First-principles data

At the rev-vdW-DF2 level, a single S_N substitution 4.3 Å below the (100) surface of TiN shows a vertical offset of S above the highest atoms of the clean substrate of -4.23 Å, a Δr(S) relative to the lattice site of 0.06 Å, a S–Ti NN distance of 2.29 Å, a S Bader charge of -1.23 e and a max. host atom displacement of 0.27 Å.